First-principles data

compound  system  method  remark  result
a regular Si-O bond near the interface of nitrided SiO2 on Si(001)  0.9 Å into the amorphous SiO2 from interface 1, total charge 0, reaction: among the atoms of Si-O + H2O, a step that breaks O-H and forms Si-O and O-H  HSE06 + transition-state theory with a kT/h prefactor  one path at one site in one model; a more direct path may be much lower; a higher saddle may be missing; the reactants have a lower arrangement; not checked against measurements  log10 of the zero-point-corrected forward rate per second (at 125 °C) -13.9; log10 of the zero-point-corrected forward rate per second (at 400 °C) -2.7
Ga dangling bond back-bonded to three As atoms near the Al<sub>2</sub>O<sub>3</sub>/In<sub>0.5</sub>Ga<sub>0.5</sub>As(110) interface  1.2 Å into the In0.5Ga0.5As from interface 1, the upper (110) face of In0.5Ga0.5As against Al2O3, total charge 0, reaction: Ga-H + H′2 → Ga-H′ + HH′  HISS + transition-state theory with a kT/h prefactor  one path at one site in one model; not checked against measurements  log10 of the zero-point-corrected forward rate per second (at 125 °C) 2.4; log10 of the zero-point-corrected forward rate per second (at 400 °C) 6.9; log10 of the zero-point-corrected reverse rate per second (at 125 °C) -3.3; log10 of the zero-point-corrected reverse rate per second (at 400 °C) 3.5
silicon dangling bond backed by one germanium, one oxygen and one silicon atom near the interface of HfO<sub>2</sub>/SiO<sub>2</sub> on Si<sub>0.5</sub>Ge<sub>0.5</sub>(001) strained to the silicon lattice  0.7 Å into the Si0.5Ge0.5 from interface 1, the upper (001) face of Si0.5Ge0.5 against SiO2, total charge 0, reaction: Si-H → bare Si + H in a nearby bond  RPBE + transition-state theory with a kT/h prefactor  one path at one site in one model; the same calculation in HSE06 missed its lab check  log10 of the zero-point-corrected forward rate per second (at 125 °C) -22.9; log10 of the zero-point-corrected forward rate per second (at 400 °C) -8.1; log10 of the zero-point-corrected reverse rate per second (at 125 °C) 3.9; log10 of the zero-point-corrected reverse rate per second (at 400 °C) 7.8
normally bonded Si-N pair near the polar-face 4H-SiC/nitrided SiO<sub>2</sub> interface  1.2 Å into the 4H-SiC from interface 2, the C face, (000-1), of 4H-SiC against nitrided SiO2, total charge 0, reaction: among the atoms of Si-N + H2O, a step that breaks O-H and forms N-H and Si-O  HSE06 + transition-state theory with a kT/h prefactor  one path at one site in one model; a more direct path may be much lower; not checked against measurements  log10 of the zero-point-corrected forward rate per second (at 125 °C) 8.9; log10 of the zero-point-corrected forward rate per second (at 400 °C) 10.8; log10 of the zero-point-corrected reverse rate per second (at 125 °C) 10.1; log10 of the zero-point-corrected reverse rate per second (at 400 °C) 11.5
dangling bond on a silicon atom with two Si and one O nearest neighbors, in the vicinity of the Al<sub>2</sub>O<sub>3</sub>/Si(001) interface  0.6 Å into the Si from interface 2, the lower (001) face of Si against Al2O3, total charge 0, reaction: Si-H + HF → Si-F + H2  RPBE + transition-state theory with a kT/h prefactor  one path at one site in one model; r2SCAN's zero-point terms may not suit the hybrids; not checked against measurements  log10 of the zero-point-corrected forward rate per second (at 125 °C) 7.3; log10 of the zero-point-corrected forward rate per second (at 400 °C) 9.8; log10 of the zero-point-corrected reverse rate per second (at 125 °C) -8.0; log10 of the zero-point-corrected reverse rate per second (at 400 °C) 0.8
O vacancy near the interface of a HfO<sub>2</sub> and SiO<sub>2</sub> bilayer on Si(110), HfO<sub>2</sub> outermost  0.4 Å into the amorphous SiO2 from interface 3, the second interface of SiO2 with HfO2, total charge 0, reaction: Si-Si + H2 → Si-H + H-Si  r2SCAN+rVV10 + transition-state theory with a kT/h prefactor  one path at one site in one model; the reactants have a lower arrangement; not checked against measurements  log10 of the zero-point-corrected forward rate per second (at 125 °C) -14.0; log10 of the zero-point-corrected forward rate per second (at 400 °C) -2.8
a regular Al-O bond near the interface of Al2O3 on As-terminated GaAs(001)  2.7 Å into the amorphous Al2O3 from interface 1, the upper As-terminated (001) face of GaAs against Al2O3, total charge 0, reaction: Al-O + H2 → Al-H + H-O  HISS + transition-state theory with a kT/h prefactor  one path at one site in one model; the bonds that change differ from those named; not checked against measurements  log10 of the zero-point-corrected forward rate per second (at 125 °C) 0.4; log10 of the zero-point-corrected forward rate per second (at 400 °C) 5.8; log10 of the zero-point-corrected reverse rate per second (at 125 °C) 2.5; log10 of the zero-point-corrected reverse rate per second (at 400 °C) 7.0
dangling bond on a germanium atom with two Ge and one O nearest neighbors, in the vicinity of the GeO<sub>2</sub>/Ge(001) interface  0.9 Å into the Ge from interface 1, total charge 0, reaction: among the atoms of Ge-H + HCl, a step that breaks Ge-H and O-H and forms Ge-Cl and H-H  RPBE + transition-state theory with a kT/h prefactor  one path at one site in one model; a more direct path may be much lower; not checked against measurements  log10 of the zero-point-corrected forward rate per second (at 125 °C) 0.1; log10 of the zero-point-corrected forward rate per second (at 400 °C) 5.5